Simulation summary

HSE06 hybrid DFT gives Gd_Si in alpha-Si3N4 (6c site, 4 nitrogen neighbours, average distance 1.74 Å, chemical potentials fixed at the pure-element values) (remark: the guest's 4f shell is frozen; not checked against measurements) a midgap formation energy of 2.08 eV, a preferred defect charge q with the electron chemical potential at mid-gap of -1 e, an E_form at the VBM (q = +1) of 1.47 eV and an E_form at the VBM (q = -1) of 5.15 eV. PBEsol on HSE06 geometries predicts that Al on Si's site next to interstitial Cr in diamond cubic Si (space group Fd-3m) (charge 0, spin 5/2, about C3v symmetry, nucleus: Si with 4 Si at 2.32 to 2.36 Å, 4.83 Å from the atom with the most spin, mean of 3 alike) (remark: the isotropic part lacks core polarization) has a ²⁹Si a_iso of -5.93 MHz and a ²⁹Si anisotropic HFCC A_aniso (A∥ = A_iso + 2A_aniso) of -0.55 MHz. r2SCAN+rVV10 predicts that monoclinic (P21/c) ZrO2 with Si on 3.12% of the cation sites (stress-free, one quasi-random Zr31SiO64 cell) (remark: not checked against measurements) has a Hill-averaged bulk modulus of 198 GPa and a G_VRH of 83 GPa. HSE06 ΔSCF on r2SCAN geometries predicts that a metal with a share of the trapped electrons at an O vacancy holding one H (charge -1; with two electrons trapped on metals) in amorphous InGaZnO4 of low density (5.53 g/cm³) (remark: not checked against measurements; a learned potential made the glass; without the cell's charged background, about 0.2 eV higher per unit of positive charge; some sites may ionize in a larger cell; some sites aren't minima in HSE06; some sites include a lasting rearrangement of the glass; most sites are probably less stable than at charge +1) has a ΔEB(Zn 2p) relative to the Zn average in the defect-free film (minimum of 10 Zn sites) of -0.76 eV and a Zn 2p core-level shift (CLS) from the mean Zn 2p BE of the defect-free film, maximum across the 10 sites that are Zn of 0.64 eV.